First-principles data

* bare (001) surface of monoclinic HfO₂, surface Hf atom (bonded to 6 O; 0.8 Å below the adsorbate-free surface's top heavy atom) beside intact adsorbed B2H6, at a coverage of 0.95/nm²: PBEsol ΔSCF on r²SCAN+rVV10 geometries (remark: its lab check passed, but had no case like this; the surface is metastable, as it has a lower form; its calibration, in a metal, may not carry over; at best metastable, as a reacted form is lower; a bond of the surface opens; less sure for a transition metal in a compound) Hf 4f7/2 core-level binding energy (CLBE, from the surface's pre-adsorption vacuum level, aligned to one measured peak) 21.62 eV
* Ru(0001) with 1 ML of H in fcc sites, Hf atom (in a molecule with no bond to the surface; bonded to 4 I) of intact adsorbed HfI4, at a coverage of 0.99/nm²: RPBE ΔSCF on r²SCAN+rVV10 geometries (remark: its lab check passed, but had no case like this; its calibration, in a metal, may not carry over; a charge-transfer final state, so the main line may lie higher; less sure for a transition metal in a compound) Hf 4f7/2 BE (vs. E_F, one-point calibration to experiment) 16.35 eV
* bare hexagonal La₂O₃(0001) surface, Hf atom (bonded to 3 N and 5 C, and to O of the surface) of intact adsorbed HfCp(NMe2)3, at a coverage of 0.83/nm²: PBEsol ΔSCF on r²SCAN+rVV10 geometries (remark: its lab check passed, but had no case like this; its calibration, in a metal, may not carry over; a little less sure, as it converged slowly; less sure for a transition metal in a compound) Hf 4f7/2 core-level binding energy (CLBE, from the surface's pre-adsorption vacuum level, aligned to one measured peak) 20.19 eV
* amorphous SiO₂ bearing 2.1 trimethylsiloxy (OSiMe3) groups and 2.1 OH per nm², Hf atom (in C4H13HfO4; bonded to 4 O, and to 2 O of the surface) of reacted Hf(OMe)4 (turned into C4H13HfO4 (with H from the slab, on O)), at a coverage of 0.69/nm²: r²SCAN ΔSCF on r²SCAN+rVV10 geometries (remark: its lab check passed, but had no case like this; one small patch, and a learned potential made the glass; the surface is metastable, as it has a lower form; its calibration, in a metal, may not carry over; other products may be lower; less sure for a transition metal in a compound) Hf 4f7/2 core-level binding energy (CLBE, from the surface's pre-adsorption vacuum level, aligned to one measured peak) 20.79 eV
* pristine Cu(111), Hf atom (bonded to 4 N, and to Cu of the surface) of intact adsorbed Hf(NEtMe)4, at a coverage of 0.67/nm²: RPBE ΔSCF on r²SCAN+rVV10 geometries (remark: its lab check passed, but had no case like this; its calibration, in a metal, may not carry over; less sure for a transition metal in a compound) Hf 4f7/2 BE (vs. E_F, one-point calibration to experiment) 15.48 eV
* hydroxylated monoclinic ZrO2(-111), with 4.5 bridging OH per nm², Hf atom (bonded to 3 N and 2 C, and to 2 O of the surface) of intact adsorbed HfCp(NMe2)3, coverage 0.75 per nm²: r²SCAN ΔSCF on r²SCAN+rVV10 geometries (remark: its lab check passed, but had no case like this; partly dissociated, with a bond stretched by over 18%; its calibration, in a metal, may not carry over; at best metastable, as a reacted form is lower; a bond of the surface opens; less sure for a transition metal in a compound) Hf 4f7/2 core-level binding energy (CLBE, from the surface's pre-adsorption vacuum level, aligned to one measured peak) 20.65 eV
* bare cubic TaN(100), distorted, Hf atom (bonded to 4 I, and to N of the surface) of intact adsorbed HfI4, coverage 0.65 per nm²: r²SCAN ΔSCF on r²SCAN+rVV10 geometries (remark: its lab check passed, but had no case like this; the thin slab distorts; the surface is metastable, as it has a lower form; the slab is probably too thin, so it may be 0.4 eV off; its calibration, in a metal, may not carry over; less sure for a transition metal in a compound) Hf 4f7/2 BE (vs. E_F, one-point calibration to experiment) 15.43 eV
* amorphous Al2O3 with 7.2 OH per nm², Hf atom (in a molecule with no bond to the surface; bonded to 12 C) of intact adsorbed HfCp2Me2, coverage 0.90 per nm²: PBEsol ΔSCF on r²SCAN+rVV10 geometries (remark: its lab check passed, but had no case like this; one small patch, and a learned potential made the glass; the surface is metastable, as it has a lower form; its calibration, in a metal, may not carry over; less sure for a transition metal in a compound) Hf 4f7/2 core-level binding energy (CLBE, from the surface's pre-adsorption vacuum level, aligned to one measured peak) 20.09 eV
* Si₀.₅Ge₀.₅(100) slab with one Si-bound OH and one Ge-bound H per dimer, alternating between the two sides of the row, Hf atom (bonded to 4 N, and to O of the surface) of intact adsorbed Hf(NMe2)4, at a coverage of 0.82/nm²: PBEsol ΔSCF on r²SCAN+rVV10 geometries (remark: its lab check passed, but had no case like this; one random arrangement of the alloy; its calibration, in a metal, may not carry over; at best metastable, as a reacted form is lower; less sure, as electrons probably drifted into a level that the hole pulls down; less sure for a transition metal in a compound) Hf 4f7/2 core-level binding energy (CLBE, from the surface's pre-adsorption vacuum level, aligned to one measured peak) 19.76 eV